DFT results

Formula; Symmetry; Case; Theory; Remark; Result
fcc Ca; Fm-3m; at 3 GPa; PBEsol; doubtful: the average over energy may be far from the value at the Fermi level itself, and can even change the other way; N(E) within ~0.2 eV of E_F 1.135 states/eV per atom
LuZnSn; F-43m; lattice fixed to that of LuAuSn; PET-OMAD-S (machine-learned potential); -; lowest optical phonon frequency at Γ (imaginary shown as negative) 114.7 cm^-1